DFT results

Sn4SbAs2 (space group I-42m), (101) surface, 10.5 Å film by r2SCAN+D3(BJ) -> density of states within about 0.2 eV of the Fermi level 0.486 states/eV per atom
tetragonal Cu5AgPt4 (space group P4/mmm) by HSE06 (remark: doubtful: it includes the strain energy of another functional's geometry) -> formation energy -0.1 eV per atom
hexagonal Mn6CaAs4 (space group P-6m2) by r2SCAN (remark: not the ground state) -> lattice constant a 7.358 Å, lattice constant c 3.819 Å
trigonal Nb3TiC2Sn2 (space group P3m1) by r2SCAN -> lattice constant a 3.248 Å, lattice constant c 13.73 Å
CsAuZnTe2 (space group C2/m), Cu substituting for Zn, 1 in 6 by r2SCAN -> substitution energy 1.4 eV
orthorhombic Rh3Mg2Si (space group Cmmm) by PBEsol -> lowest optical phonon at the zone centre (negative if imaginary) 108.3 cm⁻¹
rhombohedral MoTaN (space group R3m) by MACE-MPA-0 (machine-learned potential) -> bulk modulus 250 GPa
WN (space group I41md) by TM -> calculated band gap 0.0 eV